{"formula": "amorphous SiO2 with 4.1 OH per nm²", "case": "reaction [C4H10O2Si]H* + RuO4 → [C4H10O2Si]ORuO2(OH)* at a full inhibitor layer of butyltrihydroxysilane (bound by Si(nBu)(OH)3 + H* → SiC4H11O2* + H2O; 2.8 per nm²), less one molecule per cell,, 1.45 nm² cell, gas at 10 Pa", "xc": "transition-state theory on r2SCAN+rVV10", "remark": "not checked against measurements; an unconfirmed saddle; one patch of a glass that a learned potential made; the slab has a lower form; with estimated vibrations", "Arrhenius activation energy of the reaction from the adsorbed state (250 °C) [eV]": 1.07, "log10 of the prefactor of the reaction from the adsorbed state in s⁻¹ (250 °C)": 11.6, "log10 of the rate constant of the reaction from the adsorbed state in s⁻¹ (250 °C)": 1.2, "log10 of the reverse rate constant in s⁻¹ (250 °C)": -5.8, "log10 of the reaction probability per collision (250 °C)": -8.1}
{"formula": "β-Si3N4(0001) (surface groups per nm²: 6.0 Si-H, 6.0 NH)", "case": "reaction Si-H* + aniline → Si-NHPh* + H2, in-plane cell area 1.50 nm², pressure of the gas 10 Pa", "xc": "transition-state theory on rev-vdW-DF2//r2SCAN+rVV10", "remark": "this method missed its lab check on sticking probabilities", "Arrhenius activation energy of the reaction from the adsorbed state (250 °C) [eV]": 2.14, "log10 of the rate constant of the reaction from the adsorbed state in s⁻¹ (250 °C)": -8.5, "log10 of the reverse rate constant in s⁻¹ (250 °C)": -11.9, "log10 of the reaction probability per collision (250 °C)": -20.7}
{"formula": "amorphous Al2O3 with 7.2 OH per nm²", "case": "reaction O-H* + MoO2Cl2 → O-MoO2Cl* + HCl at a full inhibitor layer of acetic acid (bound by AcOH + OH* → C2H3O2* + H2O; 5.4 per nm²), less one molecule per cell,, 1.11 nm² cell, gas at 10 Pa", "xc": "transition-state theory on r2SCAN+rVV10", "remark": "not checked against measurements; one patch of a glass that a learned potential made; the reference layer relaxed to a lower form; the slab has a lower form; with estimated vibrations", "Arrhenius activation energy of the reaction from the adsorbed state (400 °C) [eV]": 1.46, "log10 of the prefactor of the reaction from the adsorbed state in s⁻¹ (400 °C)": 13.2, "log10 of the rate constant of the reaction from the adsorbed state in s⁻¹ (400 °C)": 2.3, "log10 of the reverse rate constant in s⁻¹ (400 °C)": 8.8, "Arrhenius activation energy of desorption of the gaseous product (400 °C) [eV]": 0.50, "log10 of the prefactor of desorption of the gaseous product in s⁻¹ (400 °C)": 15.6}
{"formula": "clean ruthenium (0001) surface", "case": "reaction Hf(MeCp)2Me(OMe) → C14H19HfO* + H* (by C-H scission; Hf(MeCp)2Me(OMe) = methoxo(methyl)bis(methylcyclopentadienyl)hafnium) at a full inhibitor layer of 3-hexyne (bound by hexyne → C6H9* + ½ H2; 3.2 per nm²), less one molecule per cell,, in-plane cell area 1.57 nm², pressure of the gas 10 Pa", "xc": "transition-state theory on optB88-vdW//r2SCAN+rVV10", "remark": "not checked against measurements; with estimated vibrations", "Arrhenius activation energy of the reaction from the adsorbed state (250 °C) [eV]": 0.84, "log10 of the rate constant of the reaction from the adsorbed state in s⁻¹ (250 °C)": 2.4, "log10 of the reverse rate constant in s⁻¹ (250 °C)": 7.9, "log10 of the reaction probability per collision (250 °C)": -9.7}